## W_Ge-doped rutile-type GeO2 (P42/mnm) at 2.08% Ge-site occupancy (7.5×10^20 cm^-3), periodic charge-neutral dopants, lattice of the undoped crystal from r2SCAN, site point group mmm, no spin-orbit coupling
LAK on r2SCAN geometries results
remark: not checked against measurements; another form is close in energy, and other methods may prefer it
W contribution to the conduction band minimum: 0.3 %
CB edge exchange splitting (minority spin minus majority spin): 0.010 eV